Calculated properties

| Crystal | Symmetry | Functional | Result |
|---|---|---|---|
| Yb2TiB2O6 | C2/m, monoclinic | r2SCAN+U shifted to the HSE06 gap | calculated absorption onset relative to the band gap 0.16 eV; optical absorption edge at 10 μm⁻¹ (direct transitions only) 2.25 eV; α_dir(589 nm) 4.1 per μm; theoretical maximum power conversion efficiency of a 0.5 μm thick solar cell from direct absorption 21.0 % |
| Sc3Ta2NbC6 | C2/m | r2SCAN meta-GGA | elastic tensor component C11 495 GPa; elastic tensor component C12 117 GPa; elastic tensor component C13 119 GPa; elastic tensor component C22 496 GPa; elastic tensor component C23 120 GPa; elastic tensor component C33 465 GPa |
| Ag3SiF7 | Cm | r2SCAN meta-GGA | elastic tensor component C46 -9.7 GPa |
| Pt4Co | I4/mmm, tetragonal | r2SCAN meta-GGA | V/N 14.5 Å3/atom |